Calculated properties

InGaZnO$_4$ (space group P2/m), Ga-site vacancy neighboring a H interstitial ($\mathrm{V_{Ga}}$–$\mathrm{H_{i}}$), Ga and Zn ordered in rows, charge -1, spin 1/2, about C1 symmetry, nucleus: Zn with 4 O at 1.96 to 2.00 Å, 2.0 Å from the atom with the most spin by DFT-HSE06 (remark: this charge is never the stable one) → C$_Q$(⁶⁷Zn) 10.7 MHz, nuclear quadrupole coupling asymmetry η 0.58, net unpaired spin inside the atomic Voronoi polyhedron 0.002 electrons, s contribution to the site's PAW-sphere spin magnetisation -0.004 electrons, p-orbital spin population in the atom's PAW sphere -0.005 electrons, d-orbital spin population in the atom's PAW sphere 0.011 electrons